First-principles data

1. monoclinic HfO2 [P2_1/c], Ni_i defect, spin-polarized, total moment 1 μB at charge state +1 and 0 μB at charge state 0: HISS offset ΔQ of the potential energy curve minima for charge states +1 and 0 10.25 amu^½ Å, largest atomic displacement between the +1 and 0 charge states 1.21 Å
2. monoclinic Ga2O3, Na_Ga defect, at the Ga site with 6 O neighbors (average distance 2.00 Å), spin moment 1 μB in the -1 charge state and 0 μB in the -2 charge state: r²SCAN offset ΔQ of the potential energy curve minima for charge states -1 and -2 1.26 amu^½ Å, largest atomic displacement between the -1 and -2 charge states 0.07 Å
3. rutile TiO2 [P4_2/mnm], substitutional vanadium impurity at the titanium site, spin-polarized, total moment 0 μB at charge state +1 and 1 μB at charge state 0: HSE06 (remark: depends on the cell's size) offset ΔQ of the potential energy curve minima for charge states +1 and 0 3.46 amu^½ Å, largest atomic displacement between the +1 and 0 charge states 0.20 Å
4. GaP, Ge_P defect, spin-polarized, total moment 1 μB at charge state 0 and 0 μB at charge state -1: HSE06 offset ΔQ of the potential energy curve minima for charge states 0 and -1 1.65 amu^½ Å, largest atomic displacement between the 0 and -1 charge states 0.09 Å
5. Ge vacancy (V_Ge) near the interface of a coherent Si0.5Ge0.5 film on Si(001), 2.1 Å from interface 1 on the Si0.5Ge0.5 side, site with 4 Si neighbors: HSE06 (remark: one site in one model; a nearby site is lower; a lower state of another sort isn't counted; not converged with the cell's size; this method missed its lab check; includes rebonding) total mass-weighted displacement, -1/-2 8.5 amu^½ Å
6. hexagonal La2O3 [P-3m1], Hf on La's site, net spin 0 μB at charge +1 and 1 μB at charge 0, in a metastable form at charge +1: r²SCAN (remark: a lower state was found; one charge is never the lowest (negative U)) offset ΔQ of the potential energy curve minima for charge states +1 and 0 2.57 amu^½ Å, largest atomic displacement between the +1 and 0 charge states 0.10 Å
7. 4H-SiC, pair made of a substitutional chlorine impurity at the carbon site and a substitutional vanadium impurity at the silicon site, on the quasi-cubic site of C and the quasi-cubic site of Si, net spin 2 μB at charge +2 and 3 μB at charge +1: DD-r2SCAN (remark: the spin is unsure) offset ΔQ of the potential energy curve minima for charge states +2 and +1 1.58 amu^½ Å, largest atomic displacement between the +2 and +1 charge states 0.27 Å
8. α-Al2O3 [R-3c], Au_Al defect, spin-polarized, total moment 1 μB at charge state -1 and 0 μB at charge state -2: HISS offset ΔQ of the potential energy curve minima for charge states -1 and -2 6.26 amu^½ Å, largest atomic displacement between the -1 and -2 charge states 0.42 Å
9. GaN, S_N–Va_Ga pair, spin-polarized, total moment 1 μB at charge state -1 and 0 μB at charge state -2: DD-r2SCAN offset ΔQ of the potential energy curve minima for charge states -1 and -2 1.65 amu^½ Å, largest atomic displacement between the -1 and -2 charge states 0.11 Å
10. AlAs, Va_Al defect, spin-polarized, total moment 3 μB at charge state 0 and 2 μB at charge state -1: r²SCAN (remark: the spin is unsure) offset ΔQ of the potential energy curve minima for charge states 0 and -1 3.20 amu^½ Å, largest atomic displacement between the 0 and -1 charge states 0.19 Å
11. InGaZnO4 [P2/m], Hf_In–Va_Ga pair, cation-ordered model, 6-fold O-coordinated In site, mean neighbour distance 2.19 Å, spin moment 3 μB at charge +3 and 2 μB at charge +2: HSE06 (remark: the same atoms are lower as another defect; the spin is unsure) offset ΔQ of the potential energy curve minima for charge states +3 and +2 3.54 amu^½ Å, largest atomic displacement between the +3 and +2 charge states 0.26 Å
12. MgO, Va_Mg defect, spin-polarized, total moment 4 μB at charge state +2 and 3 μB at charge state +1: DD-r2SCAN (remark: the spin is unsure) offset ΔQ of the potential energy curve minima for charge states +2 and +1 1.61 amu^½ Å, largest atomic displacement between the +2 and +1 charge states 0.15 Å
13. Si, Ga_Si–Mn_i pair, spin-polarized, total moment 5 μB at charge state +1 and 4 μB at charge state 0: HSE06 offset ΔQ of the potential energy curve minima for charge states +1 and 0 1.07 amu^½ Å, largest atomic displacement between the +1 and 0 charge states 0.07 Å
14. monoclinic ZrO2 [P21/c], Ir on Zr's site, net spin 4 μB at charge +3 and 3 μB at charge +2: HSE06 (remark: the spin is unsure) offset ΔQ of the potential energy curve minima for charge states +3 and +2 2.50 amu^½ Å, largest atomic displacement between the +3 and +2 charge states 0.14 Å